[GGA-PBEsol] Cs5H4Br (C2/m), V_H^0 (site 1 of 2), 30-atom cell, μ_i = μ_i(pure element): formation energy = 0.8 eV